Calculated properties

[r2SCAN meta-GGA] ordered Mg₀.₇₅Cd₀.₁₂₅Zn₀.₁₂₅O [#65], point defect Ca_{Mg} (site 2 of 2), 1 out of 12: calculated widest band gap in the vicinity of the Fermi level = 2.576 eV, calculated occupied-unoccupied gap = 2.576 eV